DFT results

compound  case  theory  remark  initial-state O 1s core-level binding energy shift relative to the O average in the defect-free film [eV]  initial-state contribution to the O 1s binding energy shift, referenced to the same atom with no defect present [eV]
amorphous InGaZnO4  O atom (bonded to 2 In and 1 Zn; 2.78 Å from the defect) at interstitial H (charge -1; as H on metal; nearest metals Ga at 1.6 Å, Zn at 1.7 Å, In at 2.9 Å, Zn at 3.0 Å and Zn at 3.5 Å)  r²SCAN  not checked against measurements; a learned potential made the glass; usually not the lowest form at this charge; includes a lasting rearrangement of the glass; without the cell's charged background, about 0.2 eV higher per unit of positive charge; with the core hole its sign may differ  -0.26  0.03